Simulation summary

compound; symmetry; case; theory; remark; result
Zr₃NbC₄; R3̄m; -; r²SCAN+rVV10; -; bulk modulus 254 GPa
RuIn₂; P4/mmm; (111) facet; r²SCAN; -; work function 4.44 eV
Zr₃₅Ti₃₆MnAl₃₆; R3̄m; -; r²SCAN; the magnetic order is undecided; "largest atomic moment 3.93 μB; magnetisation 0.02 T; size of the spin polarisation at Fermi level 0.00 %"
K₂Cu₂HfSe₄; C2/m; (111̄) facet; r²SCAN; perhaps lowered by a distortion; surface energy 0.34 J/m²
BiSe2; C2/m; element: Bi; r²SCAN; -; mean screening shift of Bi 4f7/2 0.29 eV
Ni₃Cu; I4/mmm; point defect Hᵢ; r²SCAN; -; "binding energy of one added H atom -0.10 eV; volume that one added H atom takes up 2.2 Å³; change of the cell's net moment with one H atom added -0.44 μB; net moment lost on adding one H atom 0.44 μB"
Sb₄As₃Te; Pm; (001) facet; r²SCAN+rVV10; -; surface energy 0.29 J/m²
LiPd2Bi; Fm-3m; -; r²SCAN; -; volume 17.1 Å³ per atom
o-Zr₃N₄; -; element: Zr; r²SCAN; -; mean screening shift of Zr 3d5/2 1.32 eV
Fe₅Co₄Ge; C2/m; -; r²SCAN; -; volume 11.5 Å³ per atom
BaPd₃Zn₂; P6/mmm; (101̄1) facet; r²SCAN; -; surface energy 1.14 J/m²
monoclinic BiScO₃; -; -; r²SCAN; -; "density 7.28 g/cm³; energy above competing phases 25 meV/atom; cohesive energy 5.51 eV/atom"